DFT results

## Zr3S3Se2Te in P3m1
HSE06 results
electronic DOS in a window of about ±0.2 eV centered on the Fermi energy: 0.154 states/eV per atom

## AgAl5 in P-3m1
r²SCAN+SOC results
electronic DOS in a window of about ±0.2 eV centered on the Fermi energy: 0.361 states/eV per atom

## CrZr$_5$ in Cmmm, No. 65
HSE06 results
electronic DOS in a window of about ±0.2 eV centered on the Fermi energy: 0.753 states/eV per atom
spin polarisation of the electronic states near the Fermi level: -11.13 %
highest spin moment of any atom: 3.842 μB

## ordered GaAs$_{0.4}$Sb$_{0.6}$ in R3m, No. 160
optB86b-vdW results
electronic DOS in a window of about ±0.2 eV centered on the Fermi energy: 0.036 states/eV per atom

## MoNZr in P4/nmm, No. 129
r²SCAN results
electronic DOS in a window of about ±0.2 eV centered on the Fermi energy: 0.392 states/eV per atom

## ordered Sn$_{0.6}$Si$_{0.4}$ in Imm2, No. 44, +0.5% axial strain in the [010] direction
r²SCAN+D3(BJ) results
electronic DOS in a window of about ±0.2 eV centered on the Fermi energy: 0.038 states/eV per atom

## FeNi4Ge3 in P4/mmm
PBEsol results
electronic DOS in a window of about ±0.2 eV centered on the Fermi energy: 0.666 states/eV per atom
spin polarisation of the electronic states near the Fermi level: -27.47 %
highest spin moment of any atom: 2.697 μB

## AgCaGaZn in F$\bar{4}$3m, No. 216, constrained to the CaMgAgGa lattice
HSE06 results
electronic DOS in a window of about ±0.2 eV centered on the Fermi energy: 0.363 states/eV per atom
⟨v$_F$⟩: 8.749 10⁵ m/s

## LaCuP in I41md
r²SCAN results
electronic DOS in a window of about ±0.2 eV centered on the Fermi energy: 0.631 states/eV per atom
intraband plasma frequency ω$_p$ (isotropic average): 2.917 eV
in-plane Drude plasma frequency: 3.049 eV
intraband plasma frequency ω$_p$ (E ∥ c): 2.635 eV
orientation-averaged ρλ product: 19.59 10⁻¹⁶ Ω m²
basal-plane ρλ: 18.38 10⁻¹⁶ Ω m²

## MgZr2Rh in P4mm, at 4.5 GPa
LAK results
electronic DOS in a window of about ±0.2 eV centered on the Fermi energy: 0.456 states/eV per atom
⟨v$_F$⟩: 4.178 10⁵ m/s

## Cu$_2$GaP$_4$Sn in I$\bar{4}$, No. 82
PBEsol results
electronic DOS in a window of about ±0.2 eV centered on the Fermi energy: 0.469 states/eV per atom
G$_{VRH}$: 11.34 GPa
E$_{Hill}$: 32.60 GPa
elastic stiffness coefficient c$_{11}$: 91.41 GPa
elastic stiffness coefficient c$_{12}$: 88.88 GPa
elastic stiffness coefficient c$_{13}$: 78.89 GPa

## CoGeMn$_2$ in F$\bar{4}$3m, No. 216, ε$_{biax}$ = -3% in the (001) plane, all other strains zero
rSCAN results
remark: doubtful: the run may have ended in a false, metastable or unconverged electronic or spin state
electronic DOS in a window of about ±0.2 eV centered on the Fermi energy: 0.789 states/eV per atom
⟨v$_F$⟩: 3.111 10⁵ m/s
spin polarisation of the electronic states near the Fermi level: -51.04 %
highest spin moment of any atom: 3.570 μB